First-principles data

UGdLiF8 (I-4, no. 82); r2SCAN+U; electrons per atom (filled shells, U 5f) 2.5; band centre from the valence band top (filled shells, U 5f) -1.05 eV; electrons per atom (filled shells, F 2p) 5.5; band centre from the valence band top (filled shells, F 2p) -4.52 eV
Hf6CO (C2/m, no. 12); r2SCAN; mean Bader charge (Hf) 0.69 e; mean Bader charge (C) -2.60 e; mean Bader charge (O) -1.55 e
NpNiTbO6 (P-31c, no. 163); HSE06 (remark: 4f levels left out); calculated band gap 2.52 eV
Al2Zn2Ca (I4/mmm, no. 139); r2SCAN; plasma frequency 6.22 eV; rms Fermi velocity 9.21 ×10⁵ m/s; resistivity times mean free path 12.0 ×10⁻¹⁶ Ω m²; lowest plasma frequency 5.88 eV; highest plasma frequency 6.39 eV; resistivity times mean free path along best axis 11.6 ×10⁻¹⁶ Ω m²